Calculated properties

[r2SCAN+rVV10] I4/mcm Fe2B(101) on Pm-3m TlBr(110) (remark: this method failed a lab check: work of separation): ideal work of separation = 1.01 J/m²